DFT results

When B15GeMg4 in #1 (near configuration) is calculated with HSE06, the calculated widest gap near the Fermi level is 0.325 eV and the calculated gap between filled and empty levels is 0.325 eV.

When a silver substitutional on gold in AuRb3Sn4 in #59 (substituted fraction x = 1/4) is calculated with r²SCAN, the calculated widest gap near the Fermi level is 0.731 eV and the calculated gap between filled and empty levels is 0.731 eV.